Simulation summary

amorphous In-Ga-Zn-O (In:Ga:Zn = 1:1:2), O atom (bonded to 1 In, 1 Ga and 1 Zn; 3.59 Å from the defect) at interstitial H (charge +1; as a hydroxyl; nearest metals Ga at 2.4 Å, Zn at 2.5 Å, Ga at 2.7 Å, Zn at 2.8 Å and In at 2.9 Å) by r2SCAN (remark: such values missed their lab check; a learned potential made the glass) => nuclear quadrupole coupling constant C_Q of ¹⁷O 4.92 MHz, electric-field-gradient (EFG) asymmetry η 0.46
low-k organosilicate glass (SiCOH) with a 1:1 CH3:Si ratio (Si22C22O33H66 supercell), reaction Si-O + H2S → Si-SH + H-O of one molecule with one Si-O bond, site-averaged over 3 representative bonds by r2SCAN+rVV10 (remark: barely checked against measurements; the glass is a bond-switching model; probably about 0.2 eV too low, to judge by coupled cluster on molecules; at some sites a higher saddle may lie on the way) => transition-state energy relative to the gas-phase molecule and pristine glass 1.73 eV, activation barrier ΔE‡ referenced to the molecule's most stable precursor state at the bond 2.02 eV
Rh(cyclohexa-1,3-diene)_ads → Rh_ads + cyclohexa-1,3-diene_ads on the (100) facet of rhodium, chd: 1,3-cyclohexadiene by rev-vdW-DF2 (remark: this method missed its lab check; the barrier may be far too high, as the path may not begin at the reactant's lowest pose; DFT didn't follow the whole path) => Ea from the adsorbed reactant 1.66 eV
beta-gallium oxide, iron-zinc pair (Fe_Ga–Zn_Ga), charge +2, spin 3, on the Ga site with 4 O at a mean 1.84 Å and the Ga site with 6 O at a mean 2.00 Å, about C1 symmetry, nucleus: Ga with 4 O at 1.82 to 1.87 Å, 6.59 Å from the atom with the most spin by PBEsol on HSE06 geometries (remark: the ground state is unsure; not a gapped ground state in this method) => ⁶⁹Ga nuclear quadrupole coupling eQV_zz/h -22.7 MHz, net unpaired spin inside the atomic Voronoi polyhedron -0.003 electrons
ruthenium monosilicide (RuSi) (Pm-3m), aluminum interstitial migration by r2SCAN (remark: not checked against measurements) => activation energy for migration in three dimensions 2.09 eV, dissolution energy of Al at the rate-limiting saddle point (reference: bulk aluminum) 7.86 eV, energy of the true interstitial relative to the lowest-energy configuration, in which it occupies a host site 2.07 eV, activation energy for migration as a true interstitial, with no stop on a host atom's site 0.83 eV
hydroxylated monoclinic ZrO2(-111), with 4.5 bridging OH per nm², surface Zr atom (bonded to 6 O, and to S of the adsorbate; 1.6 Å below the adsorbate-free surface's top heavy atom) beside intact adsorbed H2S, coverage 0.75 per nm² by HSE06 ΔSCF on r2SCAN+rVV10 geometries (remark: its lab check passed, but had no case like this; at best metastable, as a reacted form is lower; less sure for a transition metal in a compound) => Zr 3d5/2 binding energy shift relative to the substrate peak -0.25 eV
zircon-type hafnium silicate, nitrogen-yttrium pair (N_O–Y_Hf), charge 0, spin 1, about Cs symmetry, nucleus: Y with 7 O at 2.19 to 2.38 Å and 1 N at 2.68 Å, part of the defect, 2.68 Å from the atom with the most spin by DD-PBE0 on HSE06 geometries => net unpaired spin inside the atomic Voronoi polyhedron 0.013 electrons
amorphous In-Ga-Zn oxide (In:Ga:Zn = 4:1:1), O atom (bonded to 2 In and 1 Ga; 2.85 Å from the defect) at an O vacancy with one H 4.0 Å away (charge -1; as H on metal; the missing O was bonded to 4 In; the metals nearest to the vacant site are In at 1.7 Å, In at 1.9 Å, In at 2.0 Å, Zn at 3.7 Å and Ga at 3.8 Å) by r2SCAN (remark: not checked against measurements; a learned potential made the glass; metals trap two of the electrons, and in HSE06 such forms are almost never as stable as charge +1; without the cell's charged background, about 0.2 eV higher per unit of positive charge; with the core hole its sign may differ) => O 1s XPS binding energy shift (initial-state approximation) referenced to the mean of all O sites in the defect-free film 0.30 eV, initial-state ΔBE(O 1s) vs. the same atom without the defect 0.07 eV
the reaction SiH2Cl2* → SiHCl2* + H* on Si-terminated tetragonal WSi2(112) precovered with 12.9 O per nm², 1.24 nm² cell by RPBE//rev-vdW-DF2 (remark: not checked against measurements; the surface itself rearranges; may include a further rebuilding of the surface) => ΔrE for separately adsorbed species -0.04 eV
Pt2Al3 (P-3m1), free-standing 1.04 nm thick (0001) film, 10 atomic layers, both faces Al-terminated and cut 0.97 Å above the next Pt layer, 300 K, current along [11-20] by PBEsol on rescaled r2SCAN geometries (remark: not checked against measurements) => width-normalised ballistic conductance for a chemical potential shift of -0.2 eV 7.12 G₀/nm, width-normalised ballistic conductance for a chemical potential shift of -0.1 eV 6.68 G₀/nm, width-normalised ballistic conductance for a chemical potential shift of +0.1 eV 5.59 G₀/nm, width-normalised ballistic conductance for a chemical potential shift of +0.2 eV 5.35 G₀/nm
substoichiometric polar Pca2_1 ZrO2 with uncompensated oxygen vacancies occupying 1.56% of the O sublattice, lattice-matched to the (111) plane of the polar phase at +2% biaxial strain, in its own lowest-energy orientation, Zr32O63 supercell by r2SCAN+rVV10 (remark: not checked against measurements) => shortest axis of the pseudocubic unit cell 5.105 Å, second-longest pseudocubic lattice parameter 5.109 Å, long-axis lattice parameter of the pseudocubic cell 5.315 Å
amorphous In-Ga-Zn oxide (In:Ga:Zn = 2:1:2), O atom (bonded to 3 In and 1 Zn; 2.51 Å from the defect) at an O vacancy holding two H (charge 0; as two H on metals; the missing O was bonded to 3 In and 1 Zn; nearest metals In at 2.0 Å, Zn at 2.1 Å, In at 2.2 Å, In at 2.3 Å and Zn at 3.6 Å) by r2SCAN (remark: not checked against measurements; a learned potential made the glass; with the core hole its sign may differ) => O 1s XPS binding energy shift (initial-state approximation) referenced to the mean of all O sites in the defect-free film 0.15 eV, initial-state ΔBE(O 1s) vs. the same atom without the defect -0.28 eV